Calculated properties

At the SCAN level, TiZrPb$_{2}$O$_{6}$ [P4mm] shows a calculated lowest direct band-gap energy E$_{dir}$ of 2.470 eV.